First-principles data

formula & case & theory & remark & O 1s BE shift (initial state only) vs. mean O BE of the defect-free film [eV] & initial-state O 1s core-level shift (CLS) from the same atom's binding energy in the pristine structure [eV] \\
\hline
low-density amorphous InGaZnO4 (4.75 g/cm³) & O atom (bonded to 2 In, 1 Ga and 1 Zn; 2.85 Å from the defect) at an O vacancy (charge 0; the missing O was bonded to 2 In, 1 Ga and 1 Zn; nearest metals Zn at 1.8 Å, Ga at 1.9 Å, In at 2.6 Å, In at 2.6 Å and Ga at 3.3 Å) & r2SCAN meta-GGA & not checked against measurements; a learned potential made the glass; with the core hole its sign may differ & -0.02 & 0.02 \\